{"compound": "amorphous Al2O3/bixbyite In2O3(001) interface with one nearby In atom replaced by Al", "system": "3.7 Å deep in bixbyite-phase In2O3, relative to interface 1", "method": "HISS", "remark": "one site in one model; shallow levels aren't counted", "stable defect charge q over the entire band gap of bixbyite-type In2O3 [e]": 0.00}